Formula	Symmetry	System	Theory	Remark	Defect formation energy [eV]
BeP2Sr2	Cmc2_1	point defect P(Be)×, 30-atom cell, from the pure elements	PET-OMat-S (machine-learned potential)	-	0.88
AgO8Pd6Y	Pm-3	point defect V(Pd)×, 32-atom cell, from the pure elements	HSE06	doubtful: it includes the strain energy of another functional's geometry	2.35
C6Hf5Ti	P4/mmm	point defect V(Hf)× (site 3 of 3), 48-atom cell, from the pure elements	r2SCAN	-	9.65
GeO16SiSn12	P3m1	point defect V(Sn)× (site 1 of 4), 30-atom cell, from the pure elements	r2SCAN	-	3.65
CaO3Pd	P6_322	point defect Ca(i)×, 30-atom cell, from the pure elements	r2SCAN	-	-3.48
As2Ga5In3P6	R3m	point defect V(In)× (site 1 of 3), 48-atom cell, from the pure elements	LDA	doubtful: it includes the strain energy of another functional's geometry	3.44
Ag3Se3Sn	R-3	point defect Ag(Sn)×, 28-atom cell, from the pure elements	r2SCAN+rVV10	doubtful: it includes the strain energy of another functional's geometry	0.82
BaLaTe2	P63/mmc	neutral La interstitial, 32-atom cell, from the pure elements	r2SCAN-L	doubtful: it includes the strain energy of another functional's geometry	3.18
SeTe5Zn6	Pm	point defect V(Te)× (site 4 of 5), 24-atom cell, from the pure elements	HSE06	doubtful: it includes the strain energy of another functional's geometry	3.60
S3TeZn4	Cm	point defect V(Te)× (site 1 of 2), 32-atom cell, from the pure elements	MACE-MPA-0 (machine-learned potential)	-	2.76
ZrNi12	I4/mmm	neutral Ni vacancy (12-fold site), 26-atom cell, Zr-rich	PBEsol	-	1.36
GaIn7S2Se6	P3m1	point defect V(S)× (site 2 of 2), 48-atom cell, from the pure elements	HSE06+D3(BJ)	doubtful: it includes the strain energy of another functional's geometry	3.14
Sn2BiSbSe5	Cm	neutral Sn-on-Sb antisite, 36-atom cell, from the pure elements	r2SCAN	-	-0.49
Al8As5PSb2	Cm	point defect As(Al)× (site 8 of 8), 48-atom cell, from the pure elements	r2SCAN+D3(BJ)	doubtful: it includes the strain energy of another functional's geometry	1.77
InGa3Al2As6	P1	neutral Li interstitial, 36-atom cell, from the pure elements	SG4	doubtful: it includes the strain energy of another functional's geometry	0.13
RbSTl	C2/m	point defect Tl(S)×, 36-atom cell, from the pure elements	PBEsol	doubtful: it relaxed to a cell whose proportions differ from the given one's by over 8%	3.18
Pt3Pd13	Amm2	neutral Pd vacancy (site 7 of 7), 32-atom cell, Pt-rich	HSE06	doubtful: it includes the strain energy of another functional's geometry	1.07
Ca3CoIn3Sn2	P-62m	point defect V(Ca)×, 27-atom cell, from the pure elements	r2SCAN+rVV10	doubtful: it includes the strain energy of another functional's geometry	1.85
InK2O4Tl	P2/m	point defect In(Tl)×, 32-atom cell, from the pure elements	HSE06	doubtful: it includes the strain energy of another functional's geometry	-2.50
Ir4Mo5Pt2W	Pmm2	point defect Pt(Mo)× (site 3 of 5), 48-atom cell, from the pure elements	r2SCAN+SOC	doubtful: it includes the strain energy of another functional's geometry	0.16
GeOsSc	P-62m	point defect H(i)×, 27-atom cell, from the pure elements	r2SCAN	-	0.26
BiInMg14	P4/mmm	point defect Mg(i)×, 32-atom cell, from the pure elements	HSE06	doubtful: it includes the strain energy of another functional's geometry	1.99
Ag4Ba2InSn3	P-4m2	point defect V(Ag)× (site 2 of 3), 30-atom cell, from the pure elements	SevenNet-0 (machine-learned potential)	-	0.64
Pd3S2Sb2	I2_13	point defect V(Sb)×, 28-atom cell, from the pure elements	HSE06	doubtful: it includes the strain energy of another functional's geometry	0.40